First-principles data

ZnBe(SeCN)4 [P-4, No. 81] was studied in r²SCAN, where its total (electronic + ionic) dielectric constant equals 3.9. Within HSE06, PdZr2Se2S2 [Pm, No. 6] is found to have a theoretical Eg of 0.35 eV. AsTe4I [P3m1, No. 156] was studied in r2SCAN+rVV10, averaged at 300 K, where its average hole effective mass equals 0.54 m₀. Rb2YInF6 [Fm-3m, No. 225] was studied in r2SCAN+rVV10, where its net spin moment equals 0.00 μ_B/atom. lithium aluminum disulfide [R-3m, No. 166] was studied in r²SCAN, where its TDDFT absorption depth at 30.4 nm equals 343.9 nm, its TDDFT absorption depth at 58.4 nm equals 18.0 nm, its R(30.4 nm) from TDDFT equals 0.26 %, its R(58.4 nm) from TDDFT equals 13.0 % and its α⁻¹(30.4 nm)/α⁻¹(58.4 nm) equals 19.1. Na3Ir4Ge4 [I-43m, No. 217] was studied in PBEsol, where its ρ(300 K) equals 92.6 μΩ cm. Within r2SCAN+D4, BiRhS [P213, No. 198] is found to have a density of 9.78 g cm⁻³ and a signed distance to the hull of all other phases (positive above) of -75 meV per atom. As measured, it has a density of 9.88 g/cm³ (pyrite-type derivative, 298 K, X-ray density). Within r²SCAN, Sc3CdN [Pm-3m, No. 221] is found to have a formation enthalpy of -1.12 eV atom⁻¹. RaMo3Te3 [P63/m, No. 176] was studied in r2SCAN+rVV10, where its free-carrier plasma frequency along the direction where it is highest equals 3.85 eV and its range of the plasma energy ħω_p over all directions (highest minus lowest) equals 3.19 eV. NpB2C [R-3m, No. 166] was studied in r²SCAN, where its net spin moment equals 0.00 μ_B/atom. Within HSE06, LiAgC2 [P-6m2] is found to have a theoretical Eg of 2.16 eV. lithium indium ditelluride [P-4m2, No. 115] was studied in r2SCAN with spin-orbit coupling, where its spin-orbit split-off energy ΔSO (r2SCAN) equals 0.820 eV, its VBM spin splitting (r2SCAN) equals 3 meV, its Rashba parameter at the VBM (r2SCAN) equals 0.23 eV Å, its r2SCAN spin splitting at the conduction band minimum equals 3 meV and its Rashba parameter at the conduction band minimum (r2SCAN) equals 0.28 eV Å.